We ran PET-MAD-S 1.6 (machine-learned potential) on trigonal CuBiNF (space group P3m1) (remark: without LO-TO splitting) and found that its top zone-centre optical mode is 626 1/cm. When trigonal In2GaPAs2 (space group P3m1) (+1% strain applied along the [0001] axis) is calculated with SevenNet-l3i5 (machine-learned potential) (remark: without LO-TO splitting), the top zone-centre optical mode is 326 1/cm.